Computed values

crystal, system, functional, remark, Bader charge of N (ground state) [e], "Bader charge of N (with the core hole, counting its charge) [e]", adsorbate's gain of Bader electrons with the core hole (which overstates the charge transfer), range of the initial-state N 1s shifts over the like atoms (highest less lowest) [eV]
pristine am-InGaZnO4 surface, "N atom (bonded to 2 C and Ti; one of 2 alike) of intact adsorbed Ti(NMe2)4, adsorbed at an areal density of 0.86/nm²", r2SCAN on r2SCAN+rVV10 geometries, "one small patch, and a learned potential made the glass; at best metastable, as a reacted form is lower", -1.24, -1.18, 0.20, 0.33